Calculated properties

formula, space group, case, method, remark, result
α-quartz GeO2, P3221, "(0001) surface, 5.7 Å film", PBE0@PBE, -, electron affinity 5.29 eV
MnNi2Pd3Ge3, Amm2, -, DFT (r2SCAN), -, density of states within about 0.4 eV of the Fermi level 0.297 states/eV per atom; spin polarisation near the Fermi level -19.51 %; largest spin moment on one atom 3.908 μB
TiMo7N8, P3m1, -, DFT-PBEsol, -, density of states within about 0.4 eV of the Fermi level 0.454 states/eV per atom
ZrWN2, P3, -, LAK, -, calculated gap between filled and empty levels 0.000 eV
B2 MnPd, Pm-3m, "(110) surface, 13.0 Å film", SevenNet-0 (machine-learned potential), not the ground state, surface energy 1.08 J/m²
nickel disilicide, Fm-3m, "(110) surface plane, 7.7 Å thin film", DFT-PBE, -, surface energy 1.08 J/m²
ordered Zr0.5Ti0.5Ge0.5Si1.5, C2, "(100) surface plane, 10.9 Å thin film", DFT (r2SCAN), -, surface energy 1.54 J/m²
CsCNS, -, "(100) thin film, ~8 Å thick, outermost S replaced by Te", PBE+D3(BJ), -, ionization energy 5.06 eV
Hf2CoAuSn2, R3m, -, MACE-MPA-0 (machine-learned potential), -, shear modulus (Hill average) 53.00 GPa; Young's modulus (Hill average) 139.7 GPa; elastic constant C11 196.2 GPa; elastic constant C12 102.5 GPa; elastic constant C13 89.23 GPa; elastic constant C33 198.8 GPa
LuYIr6C4, P6/mmm, -, SevenNet-l3i5 (machine-learned potential), -, highest zone-centre vibration of the computed cell 557.4 cm⁻¹
ordered CaSe0.5Te0.5, R-3m, "(11-20) surface plane, 6.5 Å thin film", DFT (LDA), -, surface energy 0.97 J/m²
Si3GeSn2, P3m1, "neutral tin-on-germanium antisite defect (Sn_Ge), 24-atom supercell, elemental reference states", DFT (LDA), doubtful: it includes the strain energy of another functional's geometry, formation energy 0.31 eV
TaAl, P-6m2, "(11-20) surface, 4.4 Å film", WC, -, density of states within about 0.2 eV of the Fermi level 0.724 states/eV per atom
Ba3SrTaNbO9, P3m1, -, DFT (LDA), doubtful: it includes the strain energy of another functional's geometry, energy of mixing from Ba3SrNb2O9 and Ba3SrTa2O9 in the P-3m1 structure -0.117 meV/atom
SnGeO4, Cmmm, "neutral Ge-on-Sn antisite, 24-atom cell", PBE0+D3(BJ), -, calculated widest gap near the Fermi level 3.278 eV; calculated gap between filled and empty levels 3.278 eV
ordered In0.4Ga0.4Al0.2Sb, C2, "silicon on the gallium site (Si_Ga) (site 2 of 2), substituted fraction x = 1/6", DFT (r2SCAN), -, substitution energy 1.59 eV
Li4Ag2ZnGe, R3m, "gallium on the germanium site (Ga_Ge), substituted fraction x = 1/4", DFT-PBEsol, doubtful, substitution energy 0.09 eV
TaNbC, P3m1, -, PET-MAD-S 1.6 (machine-learned potential), -, elastic constant C44 68.18 GPa
titanium, P6/mmm, -, DFT (r2SCAN), -, density of states within about 0.4 eV of the Fermi level 1.022 states/eV per atom
VF2, P42/mnm, "(001) surface, 4.9 Å film", DFT-PBE, -, work function 2.74 eV
ordered Hf0.5Zr0.5S1.5Se0.5, P3m1, "neutral sulfur-site vacancy (V_S) (site 2 of 3), 24-atom supercell, elemental reference states", PBE+D3(BJ), -, formation energy 4.35 eV
carbon, -, "phosphorus on a lattice site (P_C) in a sheet, with 3.12% phosphorus", DFT-PBE, -, net spin moment of the cell 1 μB; largest spin moment on one atom 0.052 μB
1T-titanium diselenide, P-3m1, "two-dimensional (2D) nanosheet, number of layers: 1", DFT (r2SCAN), doubtful: it includes the strain energy of another functional's geometry, formation energy -1.27 eV per atom
BiSbSe3, R3m, "two-dimensional (2D) nanosheet, thickness of 2 layers", MS2, -, calculated band gap 0.47 eV
SnSi2CGe2, Imm2, -, PET-OMat-S (machine-learned potential), without LO-TO splitting, highest zone-center phonon 513 cm⁻¹
ordered In0.5Ga0.5Se, Pm, "two-dimensional (2D) nanosheet, number of layers: 1", PBE+D3(BJ), -, cleavage energy 0.28 J/m²
Te5Se, C2, "chlorine on the selenium site (Cl_Se), substituted fraction x = 1/6", DFT (r2SCAN), -, lattice constant a 14.07 Å; lattice constant b 4.551 Å; lattice constant c 7.862 Å; mean distance from the doped site to its 2 nearest neighbours 2.822 Å; change in volume per atom -1.401 %
In2CTe, R3m, "(11-20) surface plane, 6.0 Å thin film", DFT-PBE, -, electron affinity 4.35 eV
Ga3PAsSb, P3m1, -, DFT-PBEsol, doubtful: it includes the strain energy of another functional's geometry, formation energy -0.22 eV per atom
GaAl2N3, P-3m1, "(11-20) surface plane, 8.7 Å thin film", DFT-PBEsol, -, electron affinity 4.13 eV
niobium disulfide, P63/mmc, "tantalum on the niobium site (Ta_Nb), substituted fraction x = 1/8", DFT-PBE, doubtful: it includes the strain energy of another functional's geometry, substitution energy -0.14 eV
MnNiAs2O6, R3m, -, rSCAN, doubtful: it includes the strain energy of another functional's geometry, formation energy -1.40 eV per atom